Computed values

OFR2 predicts that Pb substituting for Al (next to 2 Al and 6 Au) in La2Au7Al3 in P2/m (1 in 6) (remark: doubtful: it includes the strain energy of another functional's geometry) has an energy of substitution of 0.92 eV.